Computed values

With PBE+D3(BJ), we obtain for a neutral selenium vacancy (site 2 of 2) in γ-GaSe [R3m] (52-atom simulation cell) an average outward relaxation of the first-neighbor shell around the defect of -0.328 Å and a maximum change in position of a host atom of 0.385 Å.
With r2SCAN, we obtain for the tetragonal LaOCl(100) surface [P4/nmm] (6.2-Å-thick slab) a calculated VBM–CBM gap of 4.4 eV.
With PBE, we obtain for Sr2SeS [P4/mmm] an elastic-constant Debye temperature T_D of 288.9 K.
With PBEsol, we obtain for nickel incorporated on the cobalt sublattice (site 6 of 7) in Ir3Co7 [P3m1] (14.3% Ni doping) a highest spin moment of any atom of 1.679 μB.
Calculations on the SrBiO2Cl(100) surface [Cmcm] (5.7-Å-thick slab) with PBE+D3(BJ) (remark: doubtful: it includes the strain energy of another functional's geometry) yield a surface energy γ of 1.0 J/m^2.
Calculations on iodine incorporated on the tellurium sublattice in WMoS2Te2 [P-6m2] (12.5% I doping) with rev-vdW-DF2 yield a unit cell dimension a of 3.357 Å, a c of 13.06 Å, a mean distance between the dopant and its 3 nearest neighbours of 2.743 Å and a per-atom volume change ΔV/V_0 of -0.304 %.
Calculations on β-NaFeO2-type LiGaS2 with r2SCAN yield a calculated VBM–CBM gap of 3.7 eV. Measurements on LiGaS2 (Pna21) find a band gap of 4.15 eV.
Calculations on a neutral Cu interstitial in MgZn3S4 [P3m1] (32-atom cell, from the pure elements) with PBEsol (remark: doubtful: it includes the strain energy of another functional's geometry) yield a ΔE_f of 2.6 eV.
Calculations on a sheet of 2H graphite (C) (2L) with r2SCAN+rVV10 yield a cleaving energy of 0.4 J/m^2.
Calculations on a (101) film of SrFe2As2 (about 8 Å thick, with Bi for the outermost As) with LDA yield an average DOS within approximately ±0.2 eV of the Fermi level of 0.986 states/eV per atom, a DOS spin polarization near E_F of -14.37 % and a highest spin moment of any atom of 2.109 μB.
Calculations on the α-Ti(0001) surface [P63/mmc] (9.3-Å-thick slab) with EAM (force field) yield a surface energy γ of 1.3 J/m^2. Measurements on Ti (P63/mmc) find a mean surface energy of 1.7 J/m².
Calculations on a neutral platinum-on-palladium antisite defect in Pt3PdGeSi3 [Pm] (32-atom simulation cell) with r2SCAN yield an average DOS within approximately ±0.4 eV of the Fermi level of 0.232 states/eV per atom.
With PBEsol, we obtain for the ScInN2(11-20) surface [P3m1] (3.5-Å-thick slab) a calculated VBM–CBM gap of 1.6 eV.
Calculations on bismuth incorporated on the silicon sublattice in GeSiS4 [I-4] (site fraction 1/5) with PBE yield a cell spin magnetic moment of 1 μB and a highest spin moment of any atom of 0.118 μB.
With PBE+D3(BJ), we obtain for WMoS4 [C2/m] an average volume per atom of 17 Å³ per atom.
Calculations on the L12 AuPd3(111) surface (4.5-Å-thick slab) with EAM (force field) yield a surface energy γ of 1.4 J/m^2.